formula; space group; functional; result
NaCaVO4; Cmcm, No. 63; DFT-r2SCAN; "distance between the nearest vanadium and oxygen atoms 1.70 Å; distance between the nearest calcium and oxygen atoms 2.26 Å; distance between the nearest sodium and oxygen atoms 2.33 Å"
CaTi2O(PO4)2; Pnma, No. 62; r²SCAN+U; "distance between the nearest phosphorus and oxygen atoms 1.50 Å; distance between the nearest titanium and oxygen atoms 1.89 Å; distance between the nearest calcium and oxygen atoms 2.36 Å"
C2H10N2O12S4Zn3; C2/c, No. 15; r²SCAN+rVV10; "distance between the nearest nitrogen and hydrogen atoms 1.03 Å; distance between the nearest hydrogen and carbon atoms 1.09 Å; distance between the nearest sulfur and oxygen atoms 1.53 Å; distance between the nearest zinc and oxygen atoms 1.94 Å"
CsK2Ga9; I-4m2, No. 119; DFT-r2SCAN; "Ga–Ga nearest-neighbor distance 2.44 Å; distance between the nearest cesium and gallium atoms 3.62 Å; distance between the nearest potassium and gallium atoms 3.66 Å"
Ca2LaPaSe6; R3, No. 146; r²SCAN+rVV10; "distance between the nearest protactinium and selenium atoms 2.77 Å; distance between the nearest calcium and selenium atoms 2.89 Å; distance between the nearest lanthanum and selenium atoms 2.94 Å"
CsAgScCl5; C2/c, No. 15; r²SCAN+rVV10; "distance between the nearest scandium and chlorine atoms 2.46 Å; distance between the nearest silver and chlorine atoms 2.59 Å; distance between the nearest cesium and chlorine atoms 3.36 Å"
Co3Ga2Ge; Cmmm, No. 65; DFT-r2SCAN; "distance between the nearest cobalt and germanium atoms 2.42 Å; distance between the nearest cobalt and gallium atoms 2.48 Å"
La3Ru3Zn; P21/m, No. 11; DFT-r2SCAN; "distance between the nearest ruthenium and zinc atoms 2.60 Å; Ru–Ru nearest-neighbor distance 2.62 Å; distance between the nearest lanthanum and ruthenium atoms 2.73 Å"
Rb2Cr2O7; P-1, No. 2; DFT-r2SCAN; "distance between the nearest chromium and oxygen atoms 1.60 Å; distance between the nearest rubidium and oxygen atoms 2.85 Å"
YRuGa4; P21/m; DFT-r2SCAN; "distance between the nearest ruthenium and gallium atoms 2.45 Å; Ga–Ga nearest-neighbor distance 2.56 Å; distance between the nearest yttrium and gallium atoms 2.94 Å"
LiSc2Ir; Fm-3m; DFT-r2SCAN; "distance between the nearest lithium and scandium atoms 2.82 Å; distance between the nearest scandium and iridium atoms 2.82 Å"
Pb3Al2F12; P21/c, No. 14; DFT-r2SCAN; "distance between the nearest aluminum and fluorine atoms 1.76 Å; distance between the nearest lead and fluorine atoms 2.29 Å"